Relaxed structures from a DFT study of interstitial Zn at the Ga core of the Frank partial of vacancy type in GaAs (F-43m)

They can include metastable forms and reference structures, such as a clean host or a free molecule. Learned potentials proposed many of the starting structures, and made any amorphous part.

The defect in the dipole's cell (As308Ga308Zn), relaxed in r2SCAN:
617
Lattice="21.3215 -21.2769 -1.8854 20.0624 21.2769 1.9412 0 0 16.0337" pbc="T T T"
Ga 26.287 -11.041 0.029
As 26.292 -8.583 0.033
Ga 28.54 -7.617 0.008
As 33.072 -7.459 0.032
Ga 7.865 -6.643 0.044
As 28.516 -5.209 0.023
Ga 24.009 -4.545 0.042
As 7.915 -4.173 0.032
Ga 30.561 -3.884 0.036
Ga 10.279 -3.62 -0.032
Ga 3.355 -2.958 0.03
As 24.099 -2.11 0.042
Ga 29.543 -1.703 0.043
Ga 26.362 -1.23 0.034
As 3.5 -0.473 0.042
As 19.108 -18.346 0.091
Ga 21.493 -17.581 0.094
As 21.582 -15.119 0.073
Ga 23.939 -14.339 0.06
Ga 16.945 -14.104 0.077
As 23.968 -11.876 0.05
As 17 -11.639 0.071
Ga 19.346 -10.951 0.065
Ga 12.429 -10.407 0.078
As 19.379 -8.501 0.063
As 12.445 -7.952 0.09
Ga 21.701 -7.756 0.053
Ga 14.813 -7.393 0.059
Ga 35.277 -6.268 0.052
As 21.708 -5.311 0.053
As 14.846 -4.962 0.061
Ga 17.192 -4.331 0.066
As 35.287 -3.742 0.051
Ga 37.645 -2.856 0.056
As 17.244 -1.913 0.088
Ga 19.557 -1.175 0.068
Ga 12.702 -0.599 0.095
As 37.727 -0.36 0.052
Ga 14.949 2.114 0.215
As 12.595 1.733 0.871
Ga 9.471 7.568 1.786
As 7.358 6.183 1.938
As 14.091 7.651 1.924
As 9.531 10.027 1.874
Ga 11.685 11.33 1.913
Ga 27.458 -14.291 2.035
As 27.473 -11.789 2.04
Ga 29.687 -10.625 2.015
As 29.763 -8.162 2.031
Ga 25.151 -7.768 2.04
Ga 31.896 -6.788 2.04
As 25.152 -5.317 2.042
Ga 27.412 -4.391 2.026
As 31.895 -4.277 2.04
As 4.506 -3.837 2.033
Ga 6.895 -3.169 2.034
Ga 34.063 -2.94 2.048
As 27.729 -1.96 2.03
Ga 22.987 -1.25 2.048
As 7.174 -0.655 2.023
As 34.084 -0.312 2.041
Ga 4.815 0.316 2.021
Ga 31.89 0.977 2.03
As 22.971 1.178 2.045
Ga 25.276 1.95 2.032
As 4.968 2.818 2.01
As 32.161 3.465 2.022
Ga 7.374 3.606 2.018
Ga 34.543 4.026 2.024
As 25.296 4.359 2.023
As 18.532 4.521 2.044
Ga 27.639 4.937 2.021
Ga 20.819 5.303 2.026
As 34.651 6.514 2.013
As 27.719 7.367 2.005
As 20.841 7.741 1.993
Ga 30.101 7.861 2.008
Ga 23.155 8.481 1.997
Ga 16.336 8.579 1.963
As 30.123 10.318 1.999
As 23.185 10.924 1.982
As 16.307 11.021 1.95
Ga 25.525 11.605 1.989
Ga 18.612 11.862 1.964
As 25.562 14.052 1.978
As 18.638 14.318 1.955
Ga 20.978 15.101 1.966
As 21.047 17.561 1.959
As 22.679 -18.409 2.104
Ga 17.939 -17.494 2.094
As 25.117 -15.149 2.067
As 18.062 -15.015 2.081
Ga 20.422 -14.28 2.078
As 20.478 -11.816 2.068
As 13.546 -11.34 2.071
Ga 22.814 -11.047 2.057
Ga 15.898 -10.72 2.074
As 22.841 -8.589 2.054
As 15.922 -8.27 2.075
As 8.958 -7.57 2.055
Ga 18.268 -7.626 2.068
Ga 11.308 -6.967 2.064
As 18.293 -5.189 2.071
As 11.323 -4.483 2.07
Ga 20.607 -4.457 2.06
Ga 13.732 -4.118 2.067
As 20.683 -2.02 2.062
As 13.706 -1.723 2.076
Ga 16.082 -1.079 2.081
Ga 38.966 0.45 2.052
As 16.247 1.312 2.092
Ga 18.51 2.092 2.062
Ga 13.991 5.258 2.128
As 11.567 4.743 2.538
As 12.74 1.495 3.386
As 10.846 6.882 3.662
Ga 12.896 8.275 3.906
As 12.891 10.708 3.924
As 15.151 14.243 3.944
As 17.508 17.593 3.949
As 19.98 20.873 3.949
Ga 26.275 -11.041 4.045
As 26.283 -8.581 4.047
As 12.447 -7.942 4.045
Ga 28.516 -7.584 4.028
As 33.077 -7.472 4.043
As 28.503 -5.187 4.037
Ga 24.012 -4.547 4.048
Ga 30.559 -3.881 4.04
As 35.287 -3.743 4.048
Ga 3.355 -2.961 4.03
Ga 29.541 -1.702 4.012
Ga 26.365 -1.236 4.033
As 3.506 -0.478 4.002
Ga 1.168 0.394 3.997
As 30.542 0.492 4.026
Ga 35.378 0.509 4.034
As 26.39 1.145 4.029
Ga 21.842 2.018 4.047
Ga 15.036 2.108 4.029
As 8.552 2.612 4.046
As 35.62 3.042 4.032
Ga 3.748 3.65 3.997
As 28.735 4.123 4.033
As 21.908 4.452 4.036
Ga 31.126 4.472 4.034
Ga 24.214 5.194 4.04
Ga 17.428 5.343 4.047
As 31.21 6.932 4.016
Ga 33.573 7.477 4.019
As 24.267 7.623 4.001
As 17.436 7.776 3.988
Ga 26.606 8.279 3.988
Ga 19.732 8.584 3.999
As 26.639 10.712 3.987
As 19.748 11.032 3.976
Ga 29.015 11.247 4
Ga 15.131 11.766 3.953
Ga 22.074 11.795 3.985
As 22.12 14.251 3.974
Ga 24.473 14.967 3.984
Ga 17.469 15.124 3.957
Ga 19.876 18.396 3.958
As 19.106 -18.347 4.104
Ga 21.492 -17.586 4.108
As 21.579 -15.122 4.086
Ga 23.935 -14.343 4.075
Ga 16.942 -14.111 4.083
As 23.96 -11.878 4.064
As 16.999 -11.645 4.075
Ga 19.345 -10.953 4.073
Ga 12.435 -10.396 4.06
As 19.38 -8.503 4.07
Ga 21.702 -7.758 4.06
Ga 14.811 -7.375 4.085
Ga 7.858 -6.64 4.06
Ga 35.278 -6.27 4.057
As 21.711 -5.313 4.061
As 14.837 -4.938 4.094
Ga 17.188 -4.329 4.077
As 7.9 -4.167 4.064
Ga 37.644 -2.855 4.063
As 24.1 -2.113 4.05
As 17.243 -1.91 4.067
Ga 19.556 -1.169 4.057
Ga 12.707 -0.79 4.135
As 37.725 -0.359 4.051
Ga 8.247 0.109 4.149
As 19.547 1.261 4.09
As 15.167 4.501 4.088
Ga 10.268 -3.646 4.177
Ga 11.025 3.089 4.253
Ga 28.611 1.825 4.747
As 10.352 -1.227 4.816
Ga 9.556 7.327 5.787
As 9.597 9.876 5.834
As 7.346 6.146 5.902
As 13.992 7.521 5.94
Ga 11.685 11.308 5.925
Ga 27.492 -14.311 6.048
As 27.488 -11.804 6.037
Ga 29.715 -10.665 5.959
As 29.773 -8.186 6.007
Ga 31.893 -6.785 6.038
Ga 27.411 -4.379 6.043
As 31.895 -4.272 6.044
As 4.47 -3.852 6.043
As 27.743 -1.949 6.03
As 34.147 -0.346 6.041
Ga 4.667 0.337 6.032
Ga 31.954 0.853 6.013
As 22.927 1.166 6.044
Ga 25.202 1.911 6.005
As 4.951 2.82 6.001
As 32.154 3.4 6.023
Ga 7.374 3.598 6.019
Ga 34.525 4.016 6.033
As 25.337 4.339 6.021
Ga 27.666 5.061 6.011
Ga 20.805 5.29 6.043
As 34.647 6.504 6.026
As 27.706 7.458 6.009
As 20.855 7.732 5.999
Ga 30.104 7.879 6.013
Ga 16.248 8.512 5.982
Ga 23.167 8.478 6.005
As 30.13 10.332 6.007
As 23.187 10.92 5.991
As 16.282 10.975 5.963
Ga 25.531 11.584 5.998
Ga 18.591 11.84 5.976
As 25.561 14.036 5.991
As 18.628 14.302 5.965
Ga 20.97 15.093 5.974
As 21.045 17.555 5.964
As 22.69 -18.408 6.116
Ga 17.931 -17.494 6.104
As 25.135 -15.149 6.076
As 18.056 -15.014 6.091
Ga 20.417 -14.28 6.087
As 20.475 -11.816 6.078
As 13.533 -11.322 6.078
Ga 22.81 -11.044 6.068
Ga 15.895 -10.735 6.079
As 22.84 -8.586 6.065
As 15.923 -8.29 6.077
Ga 25.148 -7.762 6.052
As 8.972 -7.578 6.062
Ga 18.266 -7.632 6.075
Ga 11.357 -7.096 6.077
As 25.152 -5.311 6.053
As 18.29 -5.197 6.077
As 11.41 -4.668 6.084
Ga 20.603 -4.463 6.066
Ga 13.745 -4.015 6.101
Ga 6.836 -3.17 6.065
Ga 34.078 -2.958 6.053
As 20.66 -2.029 6.067
As 13.855 -1.571 6.143
Ga 22.971 -1.261 6.054
Ga 16.204 -1.036 6.089
As 6.925 -0.639 6.085
Ga 38.965 0.448 6.06
As 16.052 1.366 6.135
Ga 18.383 2.107 6.082
As 18.505 4.532 6.071
Ga 13.895 5.073 6.075
As 12.105 3.43 6.387
Ga 28.61 1.826 7.215
As 10.382 -1.191 7.343
As 10.703 6.862 7.844
Ga 12.829 8.199 7.937
As 12.874 10.661 7.936
Ga 26.287 -11.039 8.046
As 26.292 -8.58 8.05
Ga 28.537 -7.607 8.027
As 33.07 -7.457 8.05
As 28.513 -5.196 8.041
As 7.915 -4.174 8.049
Ga 30.563 -3.879 8.047
Ga 10.278 -3.621 7.985
Ga 3.354 -2.958 8.048
Ga 29.532 -1.706 8.029
Ga 26.373 -1.224 8.022
Ga 8.334 0.205 7.964
Ga 1.163 0.396 8.036
As 30.542 0.486 8.01
As 26.382 1.158 8.002
As 8.584 2.82 8.046
As 35.611 3.038 8.04
Ga 3.768 3.651 8.006
As 28.728 4.118 8
As 21.921 4.448 8.041
Ga 31.121 4.469 8.009
Ga 24.227 5.184 8.013
As 31.205 6.929 8.016
Ga 33.566 7.487 8.024
As 24.268 7.615 8.013
As 17.445 7.776 7.982
Ga 26.608 8.268 8.033
Ga 19.739 8.58 7.993
As 26.638 10.701 8.013
As 19.748 11.028 7.982
Ga 29.01 11.242 8.011
Ga 15.11 11.752 7.957
Ga 22.073 11.789 7.991
As 15.144 14.238 7.952
As 22.111 14.243 7.982
Ga 24.46 14.955 7.989
Ga 17.464 15.123 7.964
As 17.507 17.595 7.957
Ga 19.88 18.399 7.966
As 19.999 20.877 7.958
As 19.104 -18.347 8.108
Ga 21.491 -17.582 8.111
As 21.581 -15.119 8.09
Ga 23.938 -14.338 8.077
Ga 16.939 -14.109 8.094
As 23.968 -11.875 8.067
As 16.998 -11.642 8.087
Ga 19.344 -10.953 8.082
Ga 12.428 -10.408 8.095
As 19.378 -8.502 8.079
As 12.445 -7.953 8.107
Ga 21.701 -7.756 8.069
Ga 14.813 -7.394 8.076
Ga 7.865 -6.644 8.061
Ga 35.275 -6.268 8.068
As 21.71 -5.31 8.069
As 14.847 -4.962 8.078
Ga 24.011 -4.543 8.058
Ga 17.192 -4.331 8.084
As 35.284 -3.742 8.066
Ga 37.641 -2.856 8.072
As 24.108 -2.108 8.053
As 17.247 -1.913 8.106
Ga 19.561 -1.176 8.086
Ga 12.703 -0.599 8.112
As 3.499 -0.473 8.06
As 37.714 -0.36 8.066
Ga 35.364 0.507 8.061
As 19.565 1.255 8.054
Ga 21.861 2.015 8.056
As 15.109 4.517 8.118
Ga 17.385 5.346 8.08
Ga 14.952 2.114 8.234
Ga 10.727 4.356 8.161
As 12.598 1.733 8.886
Ga 9.47 7.569 9.804
As 14.091 7.652 9.941
As 9.532 10.028 9.893
Ga 11.685 11.332 9.93
Ga 29.685 -10.621 10.032
As 29.76 -8.156 10.048
Ga 27.416 -4.355 10.043
As 4.506 -3.837 10.049
As 27.747 -1.91 10.046
As 7.174 -0.655 10.04
Ga 4.814 0.316 10.038
Ga 31.876 0.978 10.047
Zn 28.629 1.481 10.046
Ga 25.295 1.947 10.049
As 4.968 2.817 10.027
As 32.132 3.464 10.039
Ga 7.374 3.606 10.035
Ga 34.524 4.019 10.041
As 25.303 4.353 10.04
Ga 27.647 4.919 10.038
Ga 20.824 5.301 10.043
As 7.358 6.183 9.956
As 34.643 6.508 10.03
As 27.724 7.354 10.022
As 20.844 7.739 10.01
Ga 30.102 7.856 10.025
Ga 23.158 8.475 10.014
Ga 16.336 8.58 9.98
As 30.123 10.314 10.016
As 23.187 10.919 9.999
As 16.307 11.022 9.967
Ga 25.526 11.6 10.006
Ga 18.612 11.862 9.981
As 25.562 14.048 9.995
As 18.638 14.318 9.972
Ga 20.977 15.101 9.983
As 21.046 17.561 9.976
As 22.679 -18.409 10.119
Ga 17.933 -17.495 10.11
As 25.117 -15.148 10.084
As 18.06 -15.016 10.098
Ga 20.421 -14.279 10.095
Ga 27.458 -14.29 10.052
As 20.479 -11.815 10.085
As 27.473 -11.787 10.057
As 13.544 -11.342 10.088
Ga 22.815 -11.044 10.073
Ga 15.896 -10.721 10.091
As 22.843 -8.585 10.07
As 15.922 -8.27 10.091
Ga 25.153 -7.761 10.057
As 8.958 -7.572 10.072
Ga 18.269 -7.626 10.084
Ga 11.308 -6.968 10.081
Ga 31.893 -6.782 10.057
As 25.16 -5.307 10.059
As 18.295 -5.189 10.088
As 11.324 -4.484 10.087
Ga 20.609 -4.457 10.077
As 31.89 -4.27 10.057
Ga 13.733 -4.118 10.084
Ga 6.895 -3.169 10.051
Ga 34.062 -2.943 10.065
As 20.692 -2.02 10.079
As 13.707 -1.723 10.092
Ga 23 -1.253 10.065
Ga 16.084 -1.079 10.098
As 34.072 -0.319 10.058
Ga 38.953 0.45 10.069
As 22.987 1.174 10.062
As 16.254 1.312 10.109
Ga 18.52 2.091 10.079
As 18.536 4.52 10.061
Ga 13.992 5.258 10.144
As 11.568 4.744 10.554
As 12.742 1.495 11.401
As 10.847 6.882 11.679
Ga 12.895 8.277 11.923
As 12.89 10.709 11.941
Ga 28.512 -7.574 12.042
Ga 3.355 -2.961 12.045
As 3.504 -0.477 12.017
Ga 1.165 0.394 12.013
Ga 15.038 2.108 12.043
As 35.612 3.042 12.049
Ga 3.748 3.651 12.013
As 31.205 6.928 12.038
Ga 33.57 7.473 12.038
As 24.271 7.616 12.019
As 17.437 7.776 12.004
Ga 26.609 8.271 12.006
Ga 19.733 8.583 12.015
As 26.641 10.705 12.004
As 19.748 11.031 11.992
Ga 29.015 11.245 12.017
Ga 15.13 11.767 11.969
Ga 22.074 11.793 12
As 15.149 14.245 11.961
As 22.12 14.25 11.99
Ga 24.473 14.966 12
Ga 17.467 15.125 11.974
As 17.505 17.594 11.966
Ga 19.873 18.397 11.975
As 19.971 20.874 11.966
As 19.106 -18.347 12.118
Ga 21.493 -17.585 12.123
As 21.579 -15.121 12.102
Ga 23.935 -14.342 12.092
Ga 16.942 -14.11 12.1
As 23.961 -11.877 12.08
As 17 -11.645 12.092
Ga 19.346 -10.952 12.089
Ga 26.275 -11.038 12.062
Ga 12.435 -10.396 12.077
As 26.283 -8.578 12.063
As 19.381 -8.502 12.087
As 12.448 -7.941 12.062
Ga 21.704 -7.756 12.077
As 33.075 -7.47 12.059
Ga 14.812 -7.374 12.101
Ga 7.858 -6.64 12.076
Ga 35.277 -6.27 12.075
As 21.714 -5.311 12.078
As 28.499 -5.173 12.053
As 14.838 -4.937 12.111
Ga 24.016 -4.544 12.065
Ga 17.189 -4.328 12.093
As 7.9 -4.167 12.08
Ga 30.561 -3.876 12.063
As 35.285 -3.744 12.067
Ga 37.641 -2.855 12.08
As 24.111 -2.109 12.072
As 17.247 -1.909 12.083
Ga 29.531 -1.703 12.06
Ga 19.561 -1.17 12.072
Ga 26.377 -1.228 12.078
As 37.713 -0.358 12.071
As 30.544 0.487 12.084
Ga 35.363 0.509 12.055
As 26.382 1.155 12.093
As 19.559 1.261 12.108
Ga 21.857 2.017 12.067
As 8.553 2.611 12.063
As 28.729 4.114 12.075
As 15.168 4.501 12.104
As 21.914 4.45 12.054
Ga 31.121 4.468 12.066
Ga 24.222 5.186 12.063
Ga 17.429 5.343 12.062
Ga 10.268 -3.645 12.193
Ga 12.708 -0.79 12.151
Ga 8.248 0.109 12.165
Ga 11.026 3.089 12.267
As 10.352 -1.226 12.832
Ga 28.61 1.825 12.875
Ga 9.556 7.327 13.804
As 9.597 9.877 13.849
As 7.346 6.146 13.918
Ga 11.685 11.31 13.942
Ga 29.715 -10.665 13.973
As 29.772 -8.186 14.018
Ga 4.667 0.337 14.047
As 4.951 2.82 14.017
Ga 7.375 3.598 14.035
As 34.647 6.505 14.044
As 13.992 7.521 13.956
As 27.707 7.458 14.033
As 20.855 7.732 14.015
Ga 30.104 7.879 14.035
Ga 16.248 8.512 13.997
Ga 23.167 8.478 14.02
As 30.131 10.332 14.025
As 23.188 10.919 14.006
As 16.282 10.975 13.979
Ga 25.531 11.583 14.013
Ga 18.591 11.84 13.992
As 25.561 14.036 14.007
As 18.628 14.302 13.981
Ga 20.97 15.093 13.989
As 21.044 17.556 13.979
As 22.691 -18.408 14.131
Ga 17.936 -17.493 14.12
As 25.135 -15.149 14.092
As 18.059 -15.013 14.107
Ga 20.419 -14.278 14.103
Ga 27.492 -14.311 14.065
As 20.476 -11.815 14.095
As 27.488 -11.804 14.053
As 13.536 -11.319 14.095
Ga 22.811 -11.043 14.084
Ga 15.897 -10.733 14.096
As 22.84 -8.585 14.082
As 15.924 -8.288 14.093
Ga 25.149 -7.762 14.069
As 8.972 -7.576 14.078
Ga 18.267 -7.63 14.092
Ga 11.357 -7.095 14.094
Ga 31.893 -6.784 14.056
As 25.153 -5.311 14.072
As 18.291 -5.196 14.094
As 11.41 -4.667 14.1
Ga 20.604 -4.462 14.082
Ga 27.411 -4.379 14.067
As 31.894 -4.272 14.065
Ga 13.745 -4.014 14.117
As 4.47 -3.852 14.058
Ga 6.837 -3.17 14.081
Ga 34.078 -2.958 14.074
As 20.661 -2.028 14.085
As 27.743 -1.949 14.079
Ga 22.972 -1.261 14.073
Ga 16.204 -1.036 14.104
As 6.925 -0.639 14.101
As 34.147 -0.346 14.075
Ga 38.965 0.449 14.076
Ga 31.955 0.853 14.083
As 22.927 1.166 14.075
As 16.051 1.366 14.15
Ga 25.202 1.911 14.09
Ga 18.382 2.107 14.095
As 32.154 3.4 14.056
Ga 34.525 4.016 14.054
As 25.337 4.339 14.054
As 18.505 4.532 14.087
Ga 13.896 5.073 14.09
Ga 27.666 5.062 14.058
Ga 20.805 5.29 14.059
As 13.855 -1.57 14.159
As 12.105 3.431 14.401
Ga 28.612 1.827 15.343
As 10.382 -1.19 15.358
As 10.703 6.861 15.86
Ga 8.334 0.205 15.98
Ga 3.768 3.651 16.022
As 28.735 4.129 16.041
Ga 31.127 4.474 16.041
Ga 24.219 5.193 16.036
As 31.21 6.934 16.037
Ga 33.57 7.492 16.042
As 24.265 7.622 16.031
As 17.445 7.776 15.998
Ga 12.829 8.199 15.953
Ga 19.738 8.581 16.009
As 12.874 10.66 15.952
As 26.636 10.709 16.03
As 19.748 11.028 15.997
Ga 29.009 11.245 16.028
Ga 15.111 11.752 15.974
Ga 22.072 11.79 16.007
As 15.144 14.238 15.969
As 22.111 14.244 15.997
Ga 24.46 14.956 16.004
Ga 17.464 15.123 15.981
As 17.508 17.595 15.973
Ga 19.88 18.399 15.982
As 19.999 20.877 15.973
Ga 1.166 0.396 16.051
As 30.54 0.492 16.068
Ga 35.379 0.507 16.082
As 26.391 1.15 16.068
As 19.553 1.255 16.071
Ga 21.846 2.016 16.076
As 8.584 2.82 16.063
As 35.62 3.04 16.057
As 21.916 4.449 16.059
As 15.108 4.517 16.134
Ga 17.383 5.346 16.096
Ga 26.604 8.277 16.051
Ga 10.728 4.354 16.178
